DFT results

Formula, Symmetry, Case, Theory, Zero phonon line (electron capture at charge +1) [eV], Relaxation energy (electron capture at charge +1) [eV], Mean phonon energy (electron capture at charge +1) [meV], Lower bound on the Huang Rhys factor (electron capture at charge +1), Classical barrier to nonradiative capture (electron capture at charge +1) [eV], Emission peak if radiative (electron capture at charge +1) [eV]
orthorhombic ZnSiN2, Pna21, Cr on Zn's site, HSE06, 2.61, 0.75, 85, 8.8, 1.14, 1.86